Computed values

SevenNet-l3i5 (machine-learned potential) run on AlAuSr2 (R3m, #160), neutral aluminum-on-gold antisite defect, 52-atom cell, from the pure elements finished: defect formation energy = 1.1 eV
MACE-MPA-0 (machine-learned potential) run on Ag2Au5In3 (C2/c, #15) finished: lowest optical phonon at the zone centre (negative if imaginary) = 18.10 cm⁻¹
rMS-RPBEl run on KNaSe2Zn, film with its surfaces parallel to the (001) planes, about 8 Å thick (on the ordered crystal's own axes), with O for the outermost Se finished: electron affinity = 1.5 eV
BEEF-vdW run on In2Al4N5As (P3m1), neutral Al interstitial, 48-atom cell, from the pure elements (remark: doubtful: it includes the strain energy of another functional's geometry) finished: defect formation energy = 3.4 eV